formula, space group, case, method, remark, isotropic hyperfine constant a_iso of vanadium-51 [MHz], ⁵¹V anisotropic hyperfine coupling constant b (A_∥ = A_iso + 2b) [MHz]
4H-SiC, P63mc, "vanadium (V, which isn't a vacancy) on Si's site next to a vacancy of Si, 4H polytype, charge -1, spin 1, on the hexagonal site of Si and the quasi-cubic site of Si, about Cs symmetry, nucleus: V with 4 C at 1.77 to 2.01 Å, part of the defect, 3.1 Å from the atom with the most spin", DD-PBE0 on HSE06 geometries, "transition-metal guests' couplings missed their lab check; the orbital term is left out, and may be large", -0.17, 2.27